Calculated properties

Sc4Pd4Ag3Au (Imm2) by DFT (r2SCAN) => average distance between Au and its 10 nearest neighbours 2.887 Å